Calculated properties

[SCAN] ordered Hf0.25Zr0.75Al3 in Amm2, orthorhombic (remark: doubtful: it includes the strain energy of another functional's geometry): enthalpy of mixing ΔH_mix from the Fmmm end members ZrAl3 and HfAl3 = 0.542 meV per atom